Computed values

ScMgCuAu (F-43m) by r2SCAN => average Bader charge of Sc 1.59 e, average Bader charge of Mg 1.57 e, average Bader charge of Cu -1.03 e, average Bader charge of Au -2.13 e
Na2MoReO6 (P2_1/c) by r2SCAN+U => average Bader charge of Na 0.90 e, average Bader charge of Mo 2.26 e, average Bader charge of Re 2.98 e, average Bader charge of O -1.17 e
BaAu4Ge12 (Im-3) by r2SCAN => average Bader charge of Ba 1.31 e, average Bader charge of Au -0.78 e, average Bader charge of Ge 0.15 e
Sr2Al7 (P-3m1) by r2SCAN => average Bader charge of Sr 1.24 e, average Bader charge of Al -0.36 e
TlSmS2 (R-3m) by r2SCAN+rVV10 => average Bader charge of Tl 0.61 e, average Bader charge of Sm 1.93 e, average Bader charge of S -1.27 e
YCuZn4 (Pmma) by r2SCAN => average Bader charge of Y 1.64 e, average Bader charge of Cu -0.62 e, average Bader charge of Zn -0.25 e
La12Co5Sb (Immm) by r2SCAN => average Bader charge of La 0.76 e, average Bader charge of Co -1.47 e, average Bader charge of Sb -1.80 e
C19H18ClNO (P-1) by r2SCAN+rVV10 => average Bader charge of C 0.05 e, average Bader charge of H 0.13 e, average Bader charge of O -1.18 e, average Bader charge of N -1.37 e, average Bader charge of Cl -0.77 e
MoZnGa2 (I4/mmm) by r2SCAN => average Bader charge of Mo 0.14 e, average Bader charge of Zn -0.02 e, average Bader charge of Ga -0.06 e
Cu5Au2 (C2/m) by r2SCAN => average Bader charge of Cu 0.22 e, average Bader charge of Au -0.54 e
SrAlB3O6F2 (P2_1/c) by r2SCAN => average Bader charge of Sr 1.74 e, average Bader charge of Al 2.62 e, average Bader charge of B 2.43 e, average Bader charge of O -1.65 e, average Bader charge of F -0.89 e
CaMn2SbO4 (C2/c) by r2SCAN+U => average Bader charge of Ca 1.56 e, average Bader charge of Mn 1.48 e, average Bader charge of Sb 1.13 e, average Bader charge of O -1.41 e
Hf4C2AsP (P-6m2) by r2SCAN => average Bader charge of Hf 1.88 e, average Bader charge of C -2.21 e, average Bader charge of As -1.49 e, average Bader charge of P -1.63 e
Sr2RhCu6Zn (C2/m) by r2SCAN => average Bader charge of Sr 1.39 e, average Bader charge of Rh -0.88 e, average Bader charge of Cu -0.30 e, average Bader charge of Zn -0.08 e
manganese(III) fluoride (Pbam) by r2SCAN+U => average Bader charge of Mn 2.10 e, average Bader charge of F -0.70 e
Tl8TeCl6 (R-3) by r2SCAN+rVV10 => average Bader charge of Tl 0.64 e, average Bader charge of Te -0.81 e, average Bader charge of Cl -0.72 e